| compound | symmetry | theory | formation enthalpy [eV per atom] |
|---|---|---|---|
| Li3BaCaPN4 | P-1 | r²SCAN | -1.0 |